Simulation summary

A carbon-on-arsenic substitution (C_As) in InAs (-1 charge state, 1 × 10²⁰ defects per cm³, excluding phonon scattering by free carriers) was studied in PBEsol (partly with r²SCAN force constants) + T-matrix and Boltzmann transport (remark: the same calculation in r2SCAN missed its lab check on dopants that give free carriers; the defect's scattering is probably a little low; the host's gap nearly or wholly closes in this functional), where its mean phonon-defect scattering rate from the force-constant change alone (0.5 THz) equals 0.029 ns⁻¹, its mean phonon-defect scattering rate from the force-constant change alone (1 THz) equals 1.7 ns⁻¹, its mean phonon-defect scattering rate from the force-constant change alone (1.5 THz) equals 42 ns⁻¹ and its mean phonon-defect scattering rate from the force-constant change alone (2 THz) equals 67 ns⁻¹.
MoO2Cl2 adsorbed on a full inhibitor layer of ethanol (bound by EtOH + OH* → C2H5O* + H2O; 4.1 per nm²), less one molecule per cell, on amorphous TiO₂ film surface with an areal OH density of 4.1/nm² (surface cell area 1.46 nm²) was studied in HSE06-D3(BJ)//r²SCAN+rVV10 (remark: not checked against measurements; one patch of a glass that a learned potential made), where its molecular adsorption energy (negative if bound) equals -1.52 eV.
Within transition-state theory on r²SCAN+rVV10, the reaction [C4H9S]* + AlCl3 → Cl* + [C4H9S]AlCl2* at a full inhibitor layer of butanethiol (bound by BuSH → C4H9S* + ½ H2; 5.7 per nm²), less one molecule per cell, on bare Ru(0001) surface (surface cell area 1.57 nm², p = 10 Pa) (remark: not checked against measurements; a higher saddle may lie on the way; an unconfirmed saddle; with estimated vibrations) is found to have a Arrhenius activation energy of the reaction from the adsorbed state (250 °C) of 0.77 eV, a log10 of the prefactor of the reaction from the adsorbed state in s⁻¹ (250 °C) of 13.1, a log10 of the rate constant of the reaction from the adsorbed state in s⁻¹ (250 °C) of 5.7, a log10 of the reverse rate constant in s⁻¹ (250 °C) of 12.5 and a log10 of the forward rate per site in s⁻¹, ignoring the reverse reaction (250 °C) of 4.3.
Within r²SCAN+rVV10, an isolated slab with 4 metal-atom layers built from bulk ferroelectric Pca21 ZrO₂ in the (010) orientation (c-axis polarization, substitution of 2 F for one O on both sides of the slab (2 per side, cell area 27 Å²)) (remark: not checked against measurements; it may have no barrier to the lower form; only metastable; the k-mesh can miss a band edge) is found to have an ionisation energy (face with the higher vacuum level) of 9.65 eV, an ionisation energy (face with the lower vacuum level) of 7.88 eV, an electron affinity (face with the higher vacuum level) of 5.36 eV, an electron affinity (face with the lower vacuum level) of 3.59 eV and a calculated band gap (counting any surface states) of 4.29 eV.
Within LAK on r²SCAN geometries, an In atom (neighbours O at 2.11, 2.14, 2.15, 2.21 and 2.48 Å; nearest metal Zn at 3.04 Å; 2.09 Å from the defect) at an O vacancy (charge +1; the missing O was bonded to 3 In and 1 Zn; nearest metals Zn at 1.8 Å, In at 2.1 Å, In at 2.2 Å, In at 2.8 Å and Zn at 3.0 Å) in In-Ga-Zn oxide (amorphous, 5:1:3 metal atomic ratio) (remark: a learned potential made the glass; it may ionize in a larger cell; this form is never the stable one in HSE06) is found to have a net s spin on the atom (in its PAW sphere) of 0.052 electrons, a net p spin on the atom (in its PAW sphere) of 0.033 electrons and a net d spin on the atom (in its PAW sphere) of 0.008 electrons.
the reaction Al(iPr-amd)(C2H5)2* → Al(iPr-amd)(C2H5)* + C2H5* on Al/Co-terminated CoAl(110) (iPr-amd: N,N'-diisopropylacetamidinate) was studied in r²SCAN+rVV10//rev-vdW-DF2 (remark: the same calculation in rev-vdW-DF2 missed its lab check; the saddle has no imaginary mode on a rigid slab; the slab's lower magnetic state isn't used), where its activation barrier from the adsorbed reactant equals 0.10 eV and its energy of the transition state relative to the gas-phase reactant equals -1.56 eV.
gaseous WSCl3 (name: trichlorosulfidotungsten) was studied in ωB97M-V//ωB97X-D3(BJ) (remark: not checked against measurements), where its vertical ionization energy equals 8.15 eV, its adiabatic ionization energy equals 7.82 eV, its vertical electron affinity equals 2.32 eV, its adiabatic electron affinity equals 2.63 eV and its anion vertical detachment energy equals 2.88 eV.
A nickel-on-gallium substitution (Ni_Ga) in GaN (neutral charge state, spin moment 3 μB, orientationally averaged) was studied in r²SCAN + T-matrix and Boltzmann transport (remark: this method missed its lab check; leaves out scattering by the defect's spin or reorientation), where its lattice thermal conductivity at 300 K (1e17 defects/cm³) equals 240 W/(m K), its lattice thermal conductivity at 300 K (1e18 defects/cm³) equals 240 W/(m K), its lattice thermal conductivity at 300 K (1e19 defects/cm³) equals 238 W/(m K), its lattice thermal conductivity at 300 K (1e20 defects/cm³) equals 219 W/(m K) and its lattice thermal conductivity at 300 K (1e21 defects/cm³) equals 143 W/(m K).